First-principles data

## ligand-exchange intermediate for WOCl4(g) + In(CH3)3(g) → WO(CH3)Cl3(g) + In(CH3)2Cl(g), singlet, with both the old and the new bonds
ωB97X-D3(BJ) results
In-Cl distance (bond that the reaction forms): 2.54 Å
In-Cl Mayer bond order (bond that the reaction forms): 0.38